amorphous TiO2 with 4.1 OH per nm², carrying the product of Mo(CO)6 → Mo(CO)5* + CO, H2 adsorbed, 1.46 nm² cell; HSE06-D3(BJ)//r2SCAN+rVV10 (remark: not checked against measurements; one patch of a glass that a learned potential made); molecular adsorption energy (negative if bound) -0.09 eV
bare (0001) face of cobalt, MoCl5 adsorbed on a full inhibitor layer of bis(dimethylamino)dimethylsilane (bound by SiMe2(NMe2)2 → SiC6H17N2* + ½ H2; 0.7 per nm²), 1.47 nm² supercell; r2SCAN+rVV10 (remark: not checked against measurements; the inhibitors move aside, over an unknown barrier); molecular adsorption energy (negative if bound) -4.81 eV
OH-terminated amorphous SiO2 (4.1 OH nm⁻²), bis(cyclopentadienyl)dihydridomolybdenum adsorbed on a full inhibitor layer of bis(dimethylamino)dimethylsilane (bound by SiMe2(NMe2)2 + H* → SiC4H12N* + C2H7N; 2.1 per nm²), less one molecule per cell,, 1.45 nm² supercell; ωB97M-V//r2SCAN+rVV10 (remark: not checked against measurements; one patch of a glass that a learned potential made; the reference layer relaxed to a lower form; the slab has a lower form); molecular adsorption energy (negative if bound) -0.88 eV
OH-terminated amorphous Al2O3 (7.2 OH nm⁻²), tricarbonyl(cycloheptatriene)molybdenum adsorbed on a full inhibitor layer of ethanol (bound by EtOH + OH* → C2H5O* + H2O; 5.4 per nm²), 1.11 nm² supercell; optB88-vdW//r2SCAN+rVV10 (remark: not checked against measurements; one patch of a glass that a learned potential made; the slab has a lower form); molecular adsorption energy (negative if bound) -0.86 eV
(2×1) oxygen-covered W(110) surface (½ ML in threefold sites), aniline adsorbed, 1.13 nm² supercell; optB88-vdW//r2SCAN+rVV10 (remark: not checked against measurements); molecular adsorption energy (negative if bound) -1.31 eV
bare (0001) face of ruthenium, RuO4 adsorbed on a full inhibitor layer of isopropanol (bound by iPrOH → C3H7O* + ½ H2; 3.8 per nm²), 1.57 nm² supercell; optB88-vdW//r2SCAN+rVV10 (remark: not checked against measurements; the inhibitors move aside, over an unknown barrier); molecular adsorption energy (negative if bound) -4.17 eV
a-Si3N4 with 4.3 NH2/nm² and 4.3 NH/nm², butyl(dimethylamino)dimethylsilane adsorbed, 2.33 nm² supercell; HSE06-D3(BJ)//r2SCAN+rVV10 (remark: not checked against measurements; one patch of a glass that a learned potential made; the slab has a lower form); molecular adsorption energy (negative if bound) -0.92 eV
silicon (100) surface, 2×1 dimer reconstruction, with one chlorine atom on each dimer atom, PH3 adsorbed, 1.18 nm² supercell; ωB97M-V//r2SCAN+rVV10 (remark: not checked against measurements); molecular adsorption energy (negative if bound) -0.16 eV
amorphous MoO3 with 4.1 OH/nm² (model of the native oxide on Mo), tetrakis(dimethylamido)hafnium adsorbed on a full inhibitor layer of aniline (bound by aniline + OH* → C6H6N* + H2O; 2.7 per nm²), 1.46 nm² supercell; rev-vdW-DF2//r2SCAN+rVV10 (remark: not checked against measurements; one patch of a glass that a learned potential made); molecular adsorption energy (negative if bound) -1.50 eV
bare Mo(110), MoO2Cl2 adsorbed on a full inhibitor layer of 1-hexyne (bound by BuCCH → C6H9* + ½ H2; 5.9 per nm²), less one molecule per cell,, 1.54 nm² cell; optB88-vdW//r2SCAN+rVV10 (remark: not checked against measurements; it binds more strongly between the inhibitors); molecular adsorption energy (negative if bound) -0.73 eV
OH-terminated amorphous Ta2O5 (4.7 OH nm⁻²), MoCl5 adsorbed on a full inhibitor layer of aniline (bound by aniline + OH* → C6H6N* + H2O; 3.9 per nm²), 1.27 nm² supercell; optB88-vdW//r2SCAN+rVV10 (remark: not checked against measurements; its electronic state is in doubt; one patch of a glass that a learned potential made; the adsorbed precursor is ionized, so this holds only at about one per cell; the slab has a lower form); molecular adsorption energy (negative if bound) -0.96 eV
Cu2O(100) with 5.6×10¹⁴ cm⁻² bridging OH (copper native oxide model), tetrakis(dimethylamido)hafnium adsorbed on a full inhibitor layer of aniline (bound by aniline + OH* → C6H6N* + H2O; 4.2 per nm²), less one molecule per cell,, 1.43 nm² supercell; r2SCAN+rVV10 (remark: not checked against measurements); molecular adsorption energy (negative if bound) -0.92 eV